* P42/nmc-phase HfO₂ whose cation sites are 12.5% Dy and whose O sites are 3.12% vacant, the vacancies compensating the dopant, stress-free, one quasi-random Hf28Dy4O62 cell: r²SCAN (remark: not checked against measurements; the tetragonal cell is distorted, and is tetragonal only on average) shortest axis of the pseudocubic unit cell 5.120 Å, intermediate edge length of the pseudocubic cell 5.125 Å, length of the longest pseudocubic cell edge 5.145 Å
* one Ga atom on free-standing pristine hexagonal bilayer SiO2: r2SCAN+rVV10 (remark: this method missed its lab check) binding energy at the most stable site, relative to the free atom (positive = bound) 0.23 eV, transition-state energy for penetration relative to the free atom 0.52 eV, energy relative to bulk Ga at its deepest site 2.80 eV, energy of the penetration transition state referenced to bulk Ga 3.55 eV